First-principles data

According to DFT (r2SCAN), Ir-site Co at the coincidence interface of IrAl(110) on O-terminated α-quartz SiO2(0001) (1 solute per 1.27 nm², 10:6 surface unit cell match, twist angle 0°, SiO2 strain 1.4% and -0.6%) (remark: not checked against measurements; an idealized interface, with no sites tried inside the SiO2; the partner has distorted; the host has moments that may be an artifact; the conductor would break within itself first; the fracture surfaces are metastable; the bare oxygen-rich face may have a lower form) has a bulk-to-free-surface segregation energy of a substitutional solute, bulk IrAl to IrAl fracture surface (negative ⇒ segregation favoured) of -0.88 eV.